Calculated properties

## GaAlSeS (P3m1)
r2SCAN+D3(BJ) results
lattice parameter along the a axis: 3.670 Å
lattice parameter c: 7.943 Å

## Sn$_{5}$GeSe$_{6}$ (C2/m), Sn$_{\mathrm{Se}}^{×}$ (site 2 of 2), 36-atom cell, from the pure elements
DFT-LDA results
remark: doubtful
ΔE$_{f}$: 1.6 eV

## La2Pd4P3 (I-4m2)
mBEEF results
remark: doubtful: it includes the strain energy of another functional's geometry
E$_{form}$: -1.2 eV per atom

## (100) Cs$_{2}$TiClBr$_{5}$ surface (I4mm), 11.2 Å film
r2SCAN+SOC results
remark: doubtful: it includes the strain energy of another functional's geometry
surface energy γ: 0.1 J m⁻²

## (010) lithium metatantalate surface (Cmcm), 7.5 Å film
DFT (PBEsol) results
workfunction: 5.4 eV

## Zr3Ti3Ge2Si (P31m), As substituting for Ge, 1 in 12
HSE06 hybrid DFT results
near-Fermi-level density of states (DOS, window half-width ≈ 0.4 eV): 0.441 states/eV per atom

## Y$_{2}$AsSb (R$\bar{3}$m)
DFT (PBEsol) results
near-Fermi-level density of states (DOS, window half-width ≈ 0.4 eV): 0.172 states/eV per atom

## (010) Ag$_{5}$Cu$_{4}$ surface (Fmmm), 8.1 Å film
r2SCAN meta-GGA results
nearest-neighbor distance averaged over all atoms: 2.611 Å
film thickness (nucleus to nucleus): 6.174 Å
shortest interatomic distance: 2.380 Å

## FeSnPb (Ima2)
mBEEF results
remark: doubtful: it includes the strain energy of another functional's geometry
FeSn$_{2}$–FePb$_{2}$ mixing energy (I4/mcm endmembers as reference): 29.72 meV atom⁻¹

## Y$_{5}$Ge$_{3}$ (Fmmm), C$_{\mathrm{i}}^{×}$, 32-atom cell
r2SCAN meta-GGA results
near-Fermi-level density of states (DOS, window half-width ≈ 0.4 eV): 0.680 states/eV per atom

## HfWRuC (P$\bar{6}$m2)
r2SCAN+rVV10 results
near-Fermi-level density of states (DOS, window half-width ≈ 0.4 eV): 0.494 states/eV per atom

## CaGa$_{4}$O$_{7}$ (C2/c), Cu$_{\mathrm{Ga}}$ (site 2 of 2), 1 in 8
HSE06 hybrid DFT results
lattice parameter along the a axis: 13.21 Å
b: 9.097 Å
lattice parameter c: 5.631 Å
mean distance between the dopant and its 4 nearest neighbours: 1.861 Å
relative variation of the volume per atom: 0.237 %

## D03 Fe$_{3}$Ga, Ti$_{\mathrm{Ga}}$, 1 in 8
r2SCAN+rVV10 results
remark: doubtful
substitutional energy: -0.6 eV

## SrMg$_{2}$I$_{6}$ (C2/m)
mTASK results
harmonic mean of the directional hole effective masses: 1.053 m_0

## (11$\bar{2}$0) Mg$_{4}$Pd$_{3}$Au surface (R$\bar{3}$m), 4.5 Å film
DFT (PBEsol) results
surface energy γ: 1.1 J m⁻²

## AgInSn2 (P4/mmm), (110) surface, 4.7 Å film
r2SCAN meta-GGA results
near-Fermi-level density of states (DOS, window half-width ≈ 0.2 eV): 0.593 states/eV per atom

## Ba$_{2}$Nb$_{5}$O$_{9}$ (P4/mmm)
optB88-vdW results
near-Fermi-level density of states (DOS, window half-width ≈ 0.4 eV): 0.211 states/eV per atom

## MgSc$_{2}$Al$_{9}$ (P4/mmm), Sc$_{\mathrm{Mg}}^{×}$, 48-atom cell
HSE06 hybrid DFT results
near-Fermi-level density of states (DOS, window half-width ≈ 0.4 eV): 0.305 states/eV per atom

## KGaSb$_{4}$ (Pnma), V$_{\mathrm{Sb}}^{×}$ (site 3 of 4), 48-atom cell, from the pure elements
PET-OMat-S (machine-learned potential) results
ΔE$_{f}$: 1.3 eV

## (110) ScHfIr$_{2}$ surface (P4/mmm), 11.0 Å film
r2SCAN meta-GGA results
nearest-neighbor distance averaged over all atoms: 2.741 Å
film thickness (nucleus to nucleus): 9.270 Å
shortest interatomic distance: 2.620 Å

## Ag2SbAlTe4 (I-4)
HSE06 hybrid DFT results
computed largest E$_{g}$ near the Fermi energy: 1.209 eV
computed energy separation between the highest filled and lowest empty states: 1.209 eV

## LaCu2P2 (I4/mmm), (100) surface, 3.9 Å film
DFT (PBEsol) results
remark: doubtful
workfunction: 3.7 eV

## BaCa$_{3}$Co$_{2}$Na$_{2}$N$_{2}$ (Fmmm)
DFT (PBEsol) results
polycrystalline longitudinal sound velocity: 5.063 km/s
transverse acoustic velocity v$_{T}$ in polycrystalline form: 2.843 km/s
θ$_{D}$ from the mean sound velocity: 346.1 K

## Pt$_{5}$Ni, film, in (010) orientation,, about 12 Å thick, with Ir for the outermost Pt
r2SCAN meta-GGA results
workfunction: 5.7 eV

## (001) YFeAl$_{4}$ surface (Pmma), 20.0 Å film
PBEsol+DMFT results
largest persistent d-electron local moment in the paramagnet: 0.538 μ_B
largest unscreened (instantaneous) d-shell local moment: 1.756 μ_B
mass enhancement factor: 1.252

## (110) BaInTaO$_{5}$ surface (C2/c), 11.0 Å film
vdW-DF3-opt1 results
electron affinity: 2.9 eV

## (001) Pb$_{2}$SSe surface (P4/nmm), 12.3 Å film
PET-OMat-S (machine-learned potential) results
surface energy γ: 0.1 J m⁻²

## (10$\bar{1}$0) Zn$_{3}$S$_{2}$Te surface (P6$_{3}$mc), 10.3 Å film
HSE06 hybrid DFT results
nearest-neighbor distance averaged over all atoms: 2.335 Å
film thickness (nucleus to nucleus): 9.492 Å
shortest interatomic distance: 2.136 Å

## ZrTaSi (P4/nmm), neutral Ta vacancy, 24-atom cell
r2SCAN+rVV10+SOC results
near-Fermi-level density of states (DOS, window half-width ≈ 0.4 eV): 0.530 states/eV per atom

## Hf$_{2}$ZrFe$_{4}$Ge$_{4}$ (C2/m)
r2SCAN+rVV10 results
near-Fermi-level density of states (DOS, window half-width ≈ 0.4 eV): 0.548 states/eV per atom
spin polarization ratio near the Fermi energy: -43.21 %
largest local magnetic moment (spin contribution): 2.521 μ_B

## monoclinic indium orthoniobate, Ru$_{\mathrm{In}}$, 1 in 4
HSE06 hybrid DFT results
computed largest E$_{g}$ near the Fermi energy: 2.224 eV
computed energy separation between the highest filled and lowest empty states: 2.224 eV
total magnetic moment per cell: 1 μ_B
largest local magnetic moment (spin contribution): 0.732 μ_B

## TiTaIr$_{2}$ (P4/mmm), Mo$_{\mathrm{Ta}}$, 1 in 8
r2SCAN meta-GGA results
substitutional energy: 0.8 eV